DFT results

1. adsorbed NH3 on Ir(111): rev-vdW-DF2 change in zero-point energy upon adsorption 0.12 eV, q_Bader(ads) 0.22 e, adsorption-induced work function shift Δφ for a surface area of 1.03 nm² per adsorbate -1.02 eV, wavenumber of the stiffest harmonic adsorbate mode 3427 cm-1
2. Ru(tmm)(CO)3 adsorbed on Ru(10-15), tmm: trimethylenemethane: rev-vdW-DF2 change in zero-point energy upon adsorption -0.11 eV, q_Bader(ads) -1.20 e, adsorption-induced work function shift Δφ for a surface area of 1.69 nm² per adsorbate 0.08 eV, wavenumber of the stiffest harmonic adsorbate mode 3102 cm-1
3. SiI3OC(CH3)(CHC(CH3)(O)) adsorbed on Si-terminated PtSi(011) (axes b < a < c): rev-vdW-DF2 (remark: a lower, chelated state may have been missed) change in zero-point energy upon adsorption 0 eV, q_Bader(ads) -1.32 e, adsorption-induced work function shift Δφ for a surface area of 1.58 nm² per adsorbate -0.36 eV, wavenumber of the stiffest harmonic adsorbate mode 3069 cm-1
4. CH3Cl adsorbed on Si-terminated ZrSi2(021) (axes c < a < b): rev-vdW-DF2 change in zero-point energy upon adsorption 0.02 eV, q_Bader(ads) -0.08 e, adsorption-induced work function shift Δφ for a surface area of 0.92 nm² per adsorbate -0.79 eV, wavenumber of the stiffest harmonic adsorbate mode 3089 cm-1
5. adsorbed SiHF3 on Mo(111): rev-vdW-DF2 (remark: some starts fell apart, so it may be short-lived) change in zero-point energy upon adsorption 0.01 eV, q_Bader(ads) -0.12 e, adsorption-induced work function shift Δφ for a surface area of 1.2 nm² per adsorbate -0.63 eV, wavenumber of the stiffest harmonic adsorbate mode 2292 cm-1
6. SiH3N(CH3)2* on Ni/Si-terminated NiSi(111): rev-vdW-DF2 (remark: some starts fell apart, so it may be short-lived) change in zero-point energy upon adsorption 0.07 eV, q_Bader(ads) -0.05 e, adsorption-induced work function shift Δφ for a surface area of 1.16 nm² per adsorbate -1.16 eV, wavenumber of the stiffest harmonic adsorbate mode 3015 cm-1
7. Al(dmap)(CH3)2 adsorbed on Cu(111), dmap: 1-dimethylamino-2-propoxide: rev-vdW-DF2 change in zero-point energy upon adsorption 0 eV, q_Bader(ads) 0.00 e, adsorption-induced work function shift Δφ for a surface area of 1.41 nm² per adsorbate -1.33 eV, wavenumber of the stiffest harmonic adsorbate mode 3042 cm-1
8. surface-bound CH3N(CH3)CH2C(CH3)O on aluminum-terminated θ-CuAl2(001): rev-vdW-DF2 change in zero-point energy upon adsorption 0.08 eV, q_Bader(ads) -1.75 e, adsorption-induced work function shift Δφ for a surface area of 1.46 nm² per adsorbate -0.81 eV, wavenumber of the stiffest harmonic adsorbate mode 3067 cm-1
9. cyclo[CH2CH2CH2CHCH] ring on Ni-terminated Ni2Si(100), δ phase, axes ordered b < a < c: rev-vdW-DF2 change in zero-point energy upon adsorption 0.01 eV, q_Bader(ads) -0.06 e, adsorption-induced work function shift Δφ for a surface area of 1.05 nm² per adsorbate -0.70 eV, wavenumber of the stiffest harmonic adsorbate mode 3083 cm-1
10. SiF2* on Si-terminated TiSi2(021) (C49 phase, cell with a < c < b): rev-vdW-DF2 change in zero-point energy upon adsorption 0.06 eV, q_Bader(ads) -0.11 e, adsorption-induced work function shift Δφ for a surface area of 1.36 nm² per adsorbate 0.21 eV, wavenumber of the stiffest harmonic adsorbate mode 838 cm-1
11. AlHCl2* on Al/Co-terminated CoAl(110): rev-vdW-DF2 change in zero-point energy upon adsorption 0.01 eV, q_Bader(ads) 0.05 e, adsorption-induced work function shift Δφ for a surface area of 0.91 nm² per adsorbate 0.63 eV, wavenumber of the stiffest harmonic adsorbate mode 1777 cm-1
12. Ni(dmap)2 adsorbed on Si-terminated NiSi2(111), dmap: 1-dimethylamino-2-propoxide: rev-vdW-DF2 change in zero-point energy upon adsorption 0.05 eV, q_Bader(ads) -0.13 e, adsorption-induced work function shift Δφ for a surface area of 1.54 nm² per adsorbate -1.39 eV, wavenumber of the stiffest harmonic adsorbate mode 3076 cm-1
13. adsorbed Br atom on Si-terminated t-WSi2(112): rev-vdW-DF2 change in zero-point energy upon adsorption 0.02 eV, q_Bader(ads) -0.64 e, adsorption-induced work function shift Δφ for a surface area of 1.24 nm² per adsorbate 0.23 eV, wavenumber of the stiffest harmonic adsorbate mode 188 cm-1
14. SiH3OC(CH3)(CHC(CH3)(O)) adsorbed on Co/Si-terminated CoSi(100): rev-vdW-DF2 (remark: a lower, chelated state may have been missed) change in zero-point energy upon adsorption -0.03 eV, q_Bader(ads) -0.85 e, adsorption-induced work function shift Δφ for a surface area of 1.17 nm² per adsorbate -0.44 eV, wavenumber of the stiffest harmonic adsorbate mode 3066 cm-1
15. NiCp2 adsorbed on Ni(111): rev-vdW-DF2 change in zero-point energy upon adsorption -0.05 eV, q_Bader(ads) 0.02 e, adsorption-induced work function shift Δφ for a surface area of 1.32 nm² per adsorbate -1.26 eV, wavenumber of the stiffest harmonic adsorbate mode 3156 cm-1
16. Ir(acac)(CO)2 adsorbed on Si-terminated IrSi(011) (axes b < a < c), acac: acetylacetonate: rev-vdW-DF2 change in zero-point energy upon adsorption -0.04 eV, q_Bader(ads) -1.32 e, adsorption-induced work function shift Δφ for a surface area of 1.57 nm² per adsorbate -0.42 eV, wavenumber of the stiffest harmonic adsorbate mode 3105 cm-1